1. N3Cl (space group Pbcm): HSE06+D3 net spin moment 0.00 Bohr magnetons per atom
2. Pt3CTe (space group P-1): r2SCAN+rVV10 (remark: the magnetic order is undecided) net spin moment 0.04 Bohr magnetons per atom
3. La5Ni2As (space group P21/m): DFT (r2SCAN) (remark: the magnetic order is undecided) net spin moment 0.01 Bohr magnetons per atom
4. CaTi2Te5 (space group P21/m, #11): DFT (r2SCAN) (remark: the magnetic order is undecided) net spin moment 0.01 Bohr magnetons per atom
5. AgTiO2 (space group R-3m): r2SCAN+U net spin moment 0.00 Bohr magnetons per atom
6. Ca5Fe6O14 (space group Cmc21): DFT (r2SCAN) net spin moment 0.00 Bohr magnetons per atom
7. Y3ScO6 (space group Ia-3): DFT (r2SCAN) net spin moment 0.00 Bohr magnetons per atom
8. Al2Si (space group P21/m, #11): DFT (r2SCAN) net spin moment 0.00 Bohr magnetons per atom
9. NbNF2 (space group Pbca, #61): r2SCAN+rVV10 net spin moment 0.00 Bohr magnetons per atom
10. Sc2Re (space group Cmcm, #63): DFT (r2SCAN) (remark: the magnetic order is undecided) net spin moment 0.00 Bohr magnetons per atom
11. V2Mn3Ge (space group P63/mmc, #194): DFT (r2SCAN) net spin moment 0.61 Bohr magnetons per atom
12. TiCu3Au2 (space group Cmce, #64): DFT (r2SCAN) net spin moment 0.00 Bohr magnetons per atom
13. YCu3O6 (space group P21/c): DFT (r2SCAN) net spin moment 0.00 Bohr magnetons per atom
14. BiRuTaO7 (space group Imma): r2SCAN+rVV10 (remark: the magnetic order is undecided) net spin moment 0.03 Bohr magnetons per atom
15. chalcopyrite CuFeSe2: DFT (r2SCAN) net spin moment 0.00 Bohr magnetons per atom
16. SrMn3O4 (space group P-43m, #215): r2SCAN+U net spin moment 0.00 Bohr magnetons per atom